When carbon at an interstitial site near the interface of nitrided SiO2 with the polar basal faces of 4H-SiC (5.5 Å into the amorphous SiO2 from interface 1, the Si face, (0001), of 4H-SiC against nitrided SiO2, bonded to 1 O + 1 Si at charge +2, bonded to 1 O + 2 Si at charge -1) is calculated with TASK (remark: one site in one model; shallow levels aren't counted; includes a wider rearrangement of the stack), the q(E_F = E_VBM), 4H-SiC is 2 e and the lowest-formation-energy charge state at the 4H-SiC conduction band minimum is 0.00 e.